Simulation summary

* amorphous W4N with one added Zr atom, relaxed from the largest voids, site-averaged: r2SCAN meta-GGA (remark: a learned potential made the glass) Bader charge of Zr at its equilibrium site 1.52 e, QTAIM atomic volume of Zr at the equilibrium position 12.5 Å³, on-site magnetic moment of zirconium in its relaxed configuration 0 μ_B, distance from Zr to its nearest neighbor at rest 2.32 Å
* ZrO2 (P4_2/nmc), tetragonal form: r2SCAN meta-GGA QTAIM atomic charge of Zr surrounded by 8 O 2.69 e, QTAIM atomic charge of O surrounded by 4 Zr -1.34 e
* single Zr atom on freestanding 1H-WS2 monolayer with two adjacent S column vacancies (four S atoms missing), where the atom settles on the sheet: r2SCAN+rVV10 Bader effective charge of Zr, positive for electron loss 1.31 e, Hirshfeld moment on Zr 0.00 μ_B, N↑ − N↓ 0.0 μ_B, minimum Zr–S distance 2.64 Å, minimum Zr–W distance 2.67 Å
* bare (110) face of GaAs, Zr atom (bonded to 4 Cl, and to 2 As and Ga of the surface) of intact adsorbed ZrCl4, coverage 0.74 × 10¹⁴ cm⁻²: r2SCAN on r2SCAN+rVV10 geometries net Bader charge of the zirconium atom in the ground state 2.29 e
* AlMo3 (Pm-3n), Zr_Mo defect: r2SCAN meta-GGA QTAIM atomic charge q(Zr) 1.10 e, local magnetic moment on Zr 0 μ_B, Ω_rel 6.1 Å³, minimum Zr-Mo distance 2.53 Å, minimum Zr-Al distance 2.80 Å